Within CHGNet 0.3.0+D3(BJ) (machine-learned potential), the (010) surface of CdZn3Te4 (Cm) (8.7 Å film) is found to have a surface formation energy of 0.3 J/m^2.
An atomically thin sheet of rhombohedral Sb₂SSe₂ (#160) (3 layers) was studied in HSE03 (remark: doubtful), where its conduction band minimum below the vacuum level equals 5.8 eV.
The (10-10) surface of KFeMo2O8 (P-3m1) (14.8 Å film) was studied in PBEsol (remark: doubtful: two programs disagree under PBEsol), where its maximum local spin moment equals 3.874 μ_B.
A neutral Pb vacancy (site 1 of 2) in SrPb3S4 (Cmmm) (32-atom cell, from the pure elements) was studied in PBEsol, where its ΔEf equals 2.9 eV.
Within PET-MAD-S 1.6 (machine-learned potential), Ti2Mo5 (R-3m) is found to have a C44 of 84.77 GPa, a Poisson's ratio (Voigt–Reuss–Hill average) of 0.316, a polycrystalline longitudinal sound velocity of 5.595 km s⁻¹, a polycrystalline transverse sound velocity of 2.899 km s⁻¹ and a Debye characteristic temperature from elastic data of 385.4 K.
Within r2SCAN+D3(BJ), an atomically thin sheet of trigonal PoBiBr (#156) (3 layers) is found to have a cleavage energy Ecl of 0.5 J/m^2.
Pt at the Ni position in cubic NiTi₂ (#227) (1 in 8) was studied in SevenNet-0 (machine-learned potential), where its energy of substitution equals -1.3 eV.
Li at the Si position in C-type lutetium pyrosilicate (1 in 6) was studied in HSE06, where its lattice parameter a equals 6.751 Å, its b-axis lattice constant equals 8.882 Å, its unit cell dimension c equals 4.857 Å, its ⟨d⟩ from the doped site to its 4 NNs equals 1.801 Å and its volumetric strain based on volume per atom equals 2.541 %.
Within LDA, Nb at the Ta position in tetragonal WTaN (#129) (1 in 8) (remark: doubtful: it includes the strain energy of another functional's geometry) is found to have an energy of substitution of -0.1 eV.
Within HSEsol, D019 GaFe₃(101̄0) (13.2 Å film) is found to have a magnetic moment per atom of 2.0 μ_B/atom.
Within PBEsol, monoclinic AlBi₂ScO₆ (#14) is found to have a reciprocal of the direction-averaged inverse hole effective mass of 1.180 m0, a shear modulus (VRH average) of 78.55 GPa, an E_Hill of 205.3 GPa, a Poisson's ratio (Voigt–Reuss–Hill average) of 0.307 and a polycrystalline longitudinal sound velocity of 5.859 km s⁻¹.
Within r2SCAN+rVV10, Ni at the Cd position in wurtz-stannite CdAg₂SiS₄ (1 in 4) is found to have a M_tot per cell of 2 μ_B and a maximum local spin moment of 1.467 μ_B.
Within EV93, the (010) surface of AgCdInS3 (Cm) (4.1 Å film) is found to have a conduction band minimum below the vacuum level of 3.4 eV.
The (110) surface of CdSnHg2Se4 (Pmn21) (11.4 Å film) was studied in HSE12s, where its calculated direct gap Eg,dir equals 1.669 eV.
Within r2SCAN, the (11-20) surface of BaPt3 (R-3m) (9.1 Å film) is found to have an average nearest-neighbour interatomic distance of 2.712 Å, a film thickness (nucleus to nucleus) of 6.768 Å and a shortest interatomic contact of 2.607 Å.
Within rMS-RPBEl, Cr substituting for Pt (site 2 of 2) in HfSnPt2Se8 (P2/m) (1 in 4) (remark: doubtful: it includes the strain energy of another functional's geometry) is found to have an energy of substitution of -0.5 eV.
Within HSE06, rhombohedral W₈LaC₉ (#160) (close pair) (remark: doubtful: it includes the strain energy of another functional's geometry) is found to have an energy change ΔE on forming the pair from isolated defects of -3.921 eV.
trigonal ThFr₂I₆(101̄0) (#164) (14.5 Å film) was studied in GAM, where its valence band maximum below the vacuum level equals 5.4 eV.
Within PBEsol, monoclinic Al₄InAs₂Sb₃(010) (#8) (8.5 Å film) is found to have a calculated direct gap Eg,dir of 1.013 eV.
Within N12, tetragonal SnCs₂Cl₄Br₂(100) (#139) (7.5 Å film) is found to have a conduction band minimum below the vacuum level of 4.2 eV.
A neutral Ni-on-Sc antisite (13-fold site) in Sc6NiGa2 (P-62m) (27-atom cell, from the pure elements) was studied in r2SCAN (remark: doubtful), where its ΔEf equals 1.2 eV.
A film, in (100) orientation, of InPt₂Ti₂ (about 7 Å thick (on the ordered crystal's own axes), with Cu for the outermost Pt) was studied in r2SCAN (remark: doubtful), where its work function equals 4.0 eV.
Within PBEsol+DMFT, cubic VCs₂F₆ (#225) is found to have a largest long-lived d-shell local moment in the paramagnetic state of 0.975 μ_B and a max. instantaneous d moment of 1.388 μ_B.
Within N12, orthorhombic Al₄ZnAg₃Sr₂ (#21) is found to have a D(E) averaged from about 0.4 eV below to about 0.4 eV above EF of 0.469 states/eV per atom.
Within r2SCAN+D3(BJ), Ga at the B position in orthorhombic Mo₅B₂P (#69) (1 in 8) is found to have a D(E) averaged from about 0.4 eV below to about 0.4 eV above EF of 0.618 states/eV per atom.
An atomically thin sheet of monoclinic platinum ditelluride (PtTe₂) (#12) (2 layers) was studied in LDA, where its cleavage energy Ecl equals 0.4 J/m^2.
Within HSE06, a neutral In vacancy in cubic In₃Pu (#221) (32-atom cell) is found to have a D(E) averaged from about 0.4 eV below to about 0.4 eV above EF of 0.382 states/eV per atom, a M_tot per cell of 0.000 μ_B and a maximum local spin moment of 5.017 μ_B.
Within r2SCAN, a film, in (100) orientation, of Rh₂Ge (about 11 Å thick, with Ir for the outermost Rh) is found to have a D(E) averaged from about 0.2 eV below to about 0.2 eV above EF of 0.841 states/eV per atom.
Within r2SCAN, orthorhombic V₂TaGe₆(001) (#21) (19.8 Å film) is found to have an average nearest-neighbour interatomic distance of 2.582 Å, a film thickness (nucleus to nucleus) of 18.11 Å and a shortest interatomic contact of 2.514 Å.
Within r2SCAN+rVV10, a neutral Te vacancy (site 2 of 3) in W2Mo2S5Te3 (Pm) (24-atom cell) is found to have a calculated occupied-unoccupied gap of 0.029 eV.
Neutral antisite Te on the Ti sublattice in tetragonal SnTi₄Te₈ (#119) (26-atom cell) was studied in PBEsol, where its D(E) averaged from about 0.4 eV below to about 0.4 eV above EF equals 0.621 states/eV per atom, its spin polarisation of the electronic states near the Fermi level equals 12.82 %, its M_tot per cell equals 1.965 μ_B and its maximum local spin moment equals 0.616 μ_B.
Bi at the Mn position in rhombohedral manganese(II) oxide (MnO) (#166) (under -3.6% of biaxial strain in the (0001) plane, 1 in 14) was studied in LDA (remark: doubtful: the moment doesn't fit the electron count, so bands are partly filled on this k-mesh), where its M_tot per cell equals 4.541 μ_B and its maximum local spin moment equals 4.483 μ_B.